copper (space group Fm-3m), N adatom on the (111) surface, unreconstructed, with the A step (close-packed, with a square microfacet), on the vicinal (557) surface with terraces 12.4 Å wide, one N per 7.6 Å of step, with N in the terrace's middle, in an hcp hollow, bonded to 3 Cu of the terrace by GGA-PBEsol (remark: converged only to about 0.04 eV) -> change in work function (Φ − Φ_clean) 0.21 eV
Mo (space group Im-3m), solute Co on the (110) surface, unreconstructed, with the step along [1-11], on the vicinal (5 4 -1) surface with terraces 11.5 Å wide, one Co per 8.1 Å of step, with Co in place of a top-layer Mo atom in the terrace's middle by GGA-PBEsol (remark: converged only to about 0.04 eV) -> change in work function (Φ − Φ_clean) -0.01 eV
Ru (space group P63/mmc), solute Ag on the (0001) surface, unreconstructed, with the A step (close-packed, with a square microfacet), on the vicinal (01-19) surface with terraces 10.5 Å wide on average, between A and B steps in turn, one Ag per 8.1 Å of step, with Ag in place of a step-edge Ru atom by GGA-PBEsol (remark: converged only to about 0.04 eV) -> change in work function (Φ − Φ_clean) 0.01 eV